Compound, System, Functional, Shortest Cl-Pd bond length between adsorbate and surface [Å]
atomic Cl adsorbed on bare Pd(111), coverage 0.95 per nm², rev-vdW-DF2, 2.44